First-principles data

Within optB88-vdW, a 2D sheet of Zr2P2ClBr (biaxial strain ε∥ = +1%) (remark: doubtful) is found to have an ionisation energy of 4.49 eV.